DFT results

low-density amorphous InGaZnO₄ (4.75 g/cm³), Zn atom (bonded to 4 O; 2.88 Å from the defect) at an O vacancy (charge +2; the missing O was bonded to 1 In, 1 Ga and 1 Zn; nearest metals In at 2.3 Å, Zn at 2.4 Å, Ga at 2.7 Å, Zn at 2.9 Å and Zn at 3.5 Å) by HSE06 on r2SCAN geometries (remark: such values missed their lab check; a learned potential made the glass; includes a lasting rearrangement of the glass; the sign means little, as η is near 1) => zinc-67 quadrupolar coupling C_Q -24.1 MHz